Computed values

monoclinic K2SmYO4 (space group #10) was studied in DFT-r2SCAN, where its hole mass 3° off the a-axis equals 1.8 m0, its hole effective mass along the b axis equals 1.9 m0 and its hole mass 3° off the ab-plane normal equals 6.9 m0.